DFT results

When Ca6GaAl (100) [I4/mmm] (5.2 Å film) is calculated with vdW-DF3-opt1 (remark: doubtful), the D(E) averaged from about 0.2 eV below to about 0.2 eV above E_F is 0.989 states/eV per atom. We ran r2SCAN+D3(BJ) on a sheet of Hf3TiS3Se5 [Pm] (2 layers) and found that its valence band maximum below the vacuum level is 5.9 eV. When Ta5Se4 [I4/m] is calculated with PET-MAD-S 1.6 (machine-learned potential), the compression modulus is 131 GPa. We ran HSE06 on MgV5Ru6 [Immm] (remark: doubtful: it includes the strain energy of another functional's geometry) and found that its E_form is -0.4 eV/atom. When HfRu2Si2 (100) [I4/mmm] (4.0 Å film) is calculated with PBEsol, the D(E) averaged from about 0.2 eV below to about 0.2 eV above E_F is 1.004 states/eV per atom. We ran r2SCAN on Cd4ZnS4Te (100) [I-4m2] (8.3 Å film) and found that its E_vac − E_CBM is 4.0 eV. We ran MACE-MPA-0 (machine-learned potential) on Zn4SiGe3O12 [Cm] (remark: doubtful: it relaxed to a cell whose proportions differ from the given one's by over 8%) and found that its mean atomic volume is 15 Å³/atom. We ran r2SCAN on Y5ScAsS5 [P1] and found that its D(E) averaged from about 0.4 eV below to about 0.4 eV above E_F is 0.422 states/eV per atom, its isotropic shear modulus μ (Hill approximation) is 52.26 GPa, its Hill-averaged Young's modulus is 132.6 GPa, its enthalpy of mixing ΔH_mix from the C2/m end members Sc6AsS5 and Y6AsS5 is 11.85 meV per atom, its Poisson's ratio (Hill) is 0.269 and its polycrystalline longitudinal elastic wave velocity v_l is 5.902 km/s. We ran PBEsol on P_Te (site 1 of 3) in Y3GeTe2 [C2/m] (1 in 12) and found that its substitution energy is -0.5 eV. When the (11-20) surface of Ga3AlAs3Sb [R3m] (10.2 Å film) is calculated with r2SCAN, the calculated VBM–CBM gap is 0.9 eV. When CaAu4Al8 [I4/mmm] is calculated with PBEsol, the D(E) averaged from about 0.4 eV below to about 0.4 eV above E_F is 0.290 states/eV per atom. We ran HSE06 on FrICl2 (11-20) [R-3m] (9.5 Å film) and found that its valence band maximum below the vacuum level is 6.6 eV. When GdSbO4 [P2/c] is calculated with PBEsol+U, the magnetic moment per atom is 1.2 μB/atom. We ran r2SCAN on Mg6Pd5Sn (001) [Immm] (13.3 Å film) and found that its E_vac − E_F is 4.1 eV. We ran r2SCAN+rVV10 on the (001) surface of CoAsTe [P213] (5.9 Å film) and found that its valence band maximum below the vacuum level is 4.9 eV. We ran r2SCAN on VTa2NbC4 [R-3m] and found that its D(E) averaged from about 0.2 eV below to about 0.2 eV above E_F is 0.371 states/eV per atom. We ran r2SCAN+D3(BJ)-ATM on MgVO3 [Cmcm] and found that its largest local magnetic moment (spin contribution) is 0.789 Bohr magnetons. We ran r2SCAN+SOC on HfTa6Mo2 (001) [C2/m] (9.4 Å film) and found that its E_vac − E_F is 3.8 eV. We ran r2SCAN on a (010) surface slab of TiNi5 (about 10 Å thick, with Au for the outermost Ni) and found that its D(E) averaged from about 0.2 eV below to about 0.2 eV above E_F is 0.563 states/eV per atom. When Fe2Hf3Si4 (010) [C2/m] (7.8 Å film) is calculated with PBEsol, the D(E) averaged from about 0.2 eV below to about 0.2 eV above E_F is 0.687 states/eV per atom, the degree of spin polarisation around E_F is -18.54 % and the largest local magnetic moment (spin contribution) is 1.774 Bohr magnetons. When V_C^0 (next to 1 Hf and 5 Ti) in HfTi3C2Si2 [Pm] (32-atom cell) is calculated with r2SCAN+SOC, the D(E) averaged from about 0.4 eV below to about 0.4 eV above E_F is 0.497 states/eV per atom. When Ag7In3 (100) [C2/m] (14.6 Å film) is calculated with PBEsol, the calculated VBM–CBM gap is 0.0 eV. We ran rev-vdW-DF2 on a (110) surface slab of ZnAl3 (about 8 Å thick ({100} on the underlying cubic axes), with In for the outermost Al) and found that its E_vac − E_F is 4.0 eV. We ran HSE06 on Si_Sb (site 1 of 2) in CsRbCd2Sb2 [P4mm] (1 in 8) (remark: doubtful: it includes the strain energy of another functional's geometry) and found that its substitution energy is 2.0 eV. We ran LDA on Ga_Sn in SnSi3CGe3 [R3m] (1 in 4) and found that its substitution energy is 0.0 eV. We ran PBEsol on W2MoVO8 (010) [Cmmm] (3.4 Å film) (remark: doubtful) and found that its magnetic moment per atom is 0.4 μB/atom. We ran LDA on V4CP2N [P-3m1] and found that its D(E) averaged from about 0.4 eV below to about 0.4 eV above E_F is 0.632 states/eV per atom. When an isolated sheet of Ga3SeS2 [Cm] (2 layers) is calculated with r2SCAN+D3(BJ) (remark: doubtful), the valence band maximum below the vacuum level is 5.8 eV. We ran r2SCAN on Sb_Sn in Zr5Sn3 [P63/mcm] (1 in 12) and found that its substitution energy is -0.5 eV. When a sheet of MnSnS4 [P2/m] (3 layers) is calculated with LDA, the D(E) averaged from about 0.2 eV below to about 0.2 eV above E_F is 0.231 states/eV per atom, the degree of spin polarisation around E_F is -11.56 % and the largest local magnetic moment (spin contribution) is 2.802 Bohr magnetons. When an isolated sheet of In5Ga3Te4Se4 [Cm] (2 layers) is calculated with HSE06+D3(BJ) (remark: doubtful), the E_vac − E_CBM is 4.1 eV. We ran r2SCAN+SOC on La2Au (001) [Pnma] (4.7 Å film) and found that its D(E) averaged from about 0.2 eV below to about 0.2 eV above E_F is 1.532 states/eV per atom.